First-principles data

surface step Al(C₂H₅)* + H* → Al* + C₂H₆* on the Al/Co-terminated CoAl(110) surface
functional: rev-vdW-DF2
transition-state Al–C bond length for the bond being broken: 2.18 Å
d(C–H) at the transition state for the incipient bond: 1.46 Å
imaginary frequency of the transition state (magnitude, rigid slab): 1258 cm-1
net Bader charge of the adsorbate at the transition state: 0.78 e
zero-point energy correction to the forward activation energy: -0.02 eV

zinc-blende SiGe (space group F4̄3m, no. 216), v_Ge center, an ordered alloy, charge -3, spin 1/2, about C2v symmetry, nucleus: Ge with 4 Si at 2.40 to 2.47 Å, 2.47 Å from the atom with the most spin, mean of 4 alike
functional: HSE06 hybrid DFT
remark: a lower, rearranged state exists; the state is in doubt; the isotropic part lacks core polarization
a_iso(⁷³Ge): -2.29 MHz
b(⁷³Ge) (hyperfine tensor with A∥ = a + 2b): -0.34 MHz

Mo(110) with half a monolayer of O adsorbed at three-fold hollows in a (2×1) pattern, Cl atom (in AlCl2; bonded to Al; Cl-Al 2.08 Å) of reacted AlCl3 (split into AlCl2 (on O) and Cl (on Mo)), coverage 0.89 per nm²
functional: RPBE ΔSCF on r2SCAN+rVV10 geometries
remark: its lab check passed, but had no case like this; other products may be lower
Cl 2p3/2 core-level binding energy (CLBE, Fermi-level reference, aligned to one measured peak): 199.22 eV

alpha-aluminum(III) oxide (space group R3̄c, no. 167), Sb_Al center, net spin 1 μB at charge -3 and 0 μB at charge -4, in a metastable form at charge -3
functional: HISS
remark: one charge is never the lowest (negative U); an unsure charge correction; such values missed their lab check
vertical defect-to-conduction-band transition energy, initial charge -4: 3.07 eV
vertical optical emission energy, defect to valence band, charge -4 before capture: 6.38 eV
vertical photoionization energy for hole emission from charge state -3: 9.44 eV

Si-doped polar orthorhombic (Pca2_1) Hf₀.₅Zr₀.₅O₂ with Si on 6.25% of the cation sites and uncompensated vacancies on 1.56% of the O sites, stress-free, one quasi-random Hf15Zr15Si2O63 cell, single domain, axis 1 the long one and 3 along the polarization as counted from fluorite
functional: r2SCAN meta-GGA
remark: not checked against measurements; the polar phase is strongly distorted; uncertain, as one strain is very soft
d33 piezoelectric coefficient: -4.6 pm/V
d31 piezoelectric coefficient: -9.6 pm/V
d32 piezoelectric coefficient: -1.2 pm/V
d15 piezoelectric coefficient: -22.7 pm/V
d24 piezoelectric coefficient: 7.9 pm/V

amorphous In-Ga-O with In:Ga = 1:1, O atom (bonded to 1 In and 2 Ga; 2.71 Å from the defect) at an O vacancy holding two H (charge 0; as two H on metals; the missing O was bonded to 1 In and 2 Ga; nearest metals Ga at 1.9 Å, Ga at 2.0 Å, In at 2.2 Å, In at 3.5 Å and Ga at 3.7 Å)
functional: r2SCAN meta-GGA
remark: such values missed their lab check; a learned potential made the glass
C_Q(¹⁷O): 4.89 MHz
electric-field-gradient (EFG) asymmetry η: 0.41

cubic diamond (carbon), F_C center, net spin 1 μB at charge +2 and 0 μB at charge +1
functional: HSE06 hybrid DFT
remark: may be a broken-symmetry spin state; such values missed their lab check
reorganisation energy λ for q = +2, starting at the q = +1 equilibrium geometry: 0.16 eV
S_HR in charge state +2, from the geometry of charge state +1: 2.9
effective phonon energy ħΩ in charge state +2, along the +2/+1 configuration coordinate: 54 meV
reorganisation energy λ for q = +1, starting at the q = +2 equilibrium geometry: 0.16 eV
S_HR in charge state +1, from the geometry of charge state +2: 2.1
effective phonon energy ħΩ in charge state +1, along the +2/+1 configuration coordinate: 77 meV

Mo(C6H6) adsorbed on Si-terminated tetragonal MoSi2(112) precovered with 9.7 Si per nm², 1.24 nm² cell
functional: rev-vdW-DF2
remark: the surface itself rearranges; the layer rearranges into a lower form than its reference; the layer has a lower arrangement that the search missed
adsorbate net charge from Bader charge analysis: 0.31 e
ΔΦ_ads: -0.66 eV
highest harmonic wavenumber of the adsorbate: 3104 cm-1

Cu (space group Fm-3m), free-standing 4.05 nm thick (110) film, 32 atomic layers
functional: r2SCAN meta-GGA
remark: this method missed its lab check on elements' work functions
work function Φ: 4.35 eV

gaseous Mo(NtBu)H, name: (tert-butylimido)hydridomolybdenum
functional: ωB97X-D3(BJ)
distance between Mo and N: 1.717 Å
r(Mo-H) (center to ligand): 1.789 Å
θ_H-Mo-N: 130 degrees

W(110), with half a layer of O in threefold hollows (2×1), reaction aniline → C6H6N* + H* (by C-H scission, on the surface's metal atoms), 1.13 nm² cell
functional: RPBE//r2SCAN+rVV10
remark: r2SCAN+rVV10 missed its lab check on barriers
transition-state energy relative to the adsorbed state: 1.12 eV
E_TS − E(separated reactants): 1.18 eV

reaction CdCl₂(g) + e⁻ → CdCl⁺(g) + Cl⁻(g) + e⁻
functional: CCSD(T)//ωB97X-D3(BJ)
remark: not checked against measurements
thermochemical onset at 0 K: 9.00 eV